{"formula": "Ag2ScAlO4", "sg": "#164", "xc": "r²SCAN", "lattice thermal conductivity in its best direction at 300 K by the Boltzmann equation in r2SCAN [W/(m K)]": 22.47, "rise in the lattice thermal conductivity in r2SCAN at 300 K with one isotope of each element [%]": 0.78}
{"formula": "barium metatantalate", "sg": "#63", "xc": "r²SCAN", "lattice thermal conductivity in its best direction at 300 K by the Boltzmann equation in r2SCAN [W/(m K)]": 5.62}
{"formula": "InAsSe", "sg": "#62", "xc": "r2SCAN+rVV10", "lattice thermal conductivity in its best direction at 300 K by the Boltzmann equation in r2SCAN [W/(m K)]": 10.93, "rise in the lattice thermal conductivity in r2SCAN with dispersion forces at 300 K with one isotope of each element [%]": 0.72}
{"formula": "malanite (CuPt2S4)", "case": "temperature: 300", "xc": "r²SCAN", "remark": "without scattering by electrons; metallic, and in good metals electrons carry most of the heat; the lattice part leaves out scattering by electrons, so may be too high", "lattice thermal conductivity in its best direction at 300 K by the Boltzmann equation in r2SCAN [W/(m K)]": 8.70, "mean lattice thermal conductivity with one isotope of each element at 300 K by the Boltzmann equation in r2SCAN [W/(m K)]": 8.78, "lattice thermal conductivity along a at 300 K by the Boltzmann equation in r2SCAN [W/(m K)]": 8.70, "lattice thermal conductivity along b at 300 K by the Boltzmann equation in r2SCAN [W/(m K)]": 8.70, "lattice thermal conductivity along c at 300 K by the Boltzmann equation in r2SCAN [W/(m K)]": 8.70}
{"formula": "CsHoZnTe3", "sg": "#63", "xc": "r²SCAN", "lattice thermal conductivity in its best direction at 300 K by the Boltzmann equation in r2SCAN [W/(m K)]": 1.48}
{"formula": "La2Ti2O7", "sg": "P21", "xc": "r²SCAN", "lattice thermal conductivity in its best direction at 300 K by the Boltzmann equation in r2SCAN [W/(m K)]": 2.38}
{"formula": "SrCaSn", "sg": "#62", "xc": "r2SCAN+rVV10", "lattice thermal conductivity in its best direction at 300 K by the Boltzmann equation in r2SCAN [W/(m K)]": 2.42}
{"formula": "AgSbTe", "sg": "#62", "case": "temperature: 300", "xc": "r2SCAN+rVV10", "remark": "without scattering by electrons", "lattice thermal conductivity in its best direction at 300 K by the Boltzmann equation in r2SCAN [W/(m K)]": 1.39, "mean lattice thermal conductivity with one isotope of each element at 300 K by the Boltzmann equation in r2SCAN [W/(m K)]": 1.03, "lattice thermal conductivity along a at 300 K by the Boltzmann equation in r2SCAN [W/(m K)]": 0.77, "lattice thermal conductivity along b at 300 K by the Boltzmann equation in r2SCAN [W/(m K)]": 1.39, "lattice thermal conductivity along c at 300 K by the Boltzmann equation in r2SCAN [W/(m K)]": 0.91}